Simulation summary

Q: What does r²SCAN+rVV10 give for Rb2TlAgBr4 (space group Cmcm)?
A: The mean Bader charge (Rb) is 0.83 e, the mean Bader charge (Tl) is 0.72 e, the mean Bader charge (Ag) is 0.44 e and the mean Bader charge (Br) is -0.70 e.

Task: estimate the r²SCAN+U result for SrCeInBr$_6$ (space group #163).
Answer: site moments (Ce) 1.01 μB

Q: What does r²SCAN give for Na$_2$Cu$_2$MnS$_4$ (space group #12)?
A: The formation energy is -0.8 eV per atom.

Q: What does r²SCAN give for orthorhombic KCaF$_3$ (space group #62)?
A: The gap slope with pressure is 116 meV/GPa, the calculated gap slope with log volume is -6.13 eV, the calculated least direct gap slope with log volume is -6.13 eV and the hydrostatic bulk modulus is 52.9 GPa.